Crystal	Space group	Case	Functional	Remark	Result
intermetallic CrFe2Al	P4/mmm	neutral aluminum on the chromium site (Al_Cr), 32-atom cell	BEEF-vdW	-	density of states within about 0.4 eV of the Fermi level 0.975 states/eV per atom; spin polarisation near the Fermi level 36.79 %; net spin moment of the cell 5.351 μB; largest spin moment on one atom 0.823 μB
(11-20) intermetallic RuRh2 surface	P-3m1	6.7 Å film	r2SCAN	-	work function 4.41 eV
magnesium rhodium fluoride (MgRhF6)	R-3	antimony at the rhodium position (Sb_Rh), 1 in 4	HSE06	doubtful: it includes the strain energy of another functional's geometry	substitution energy -3.97 eV
Li9SbAs2	Immm	-	PBEsol+D3(BJ)	doubtful	electron effective mass 0.40 electron masses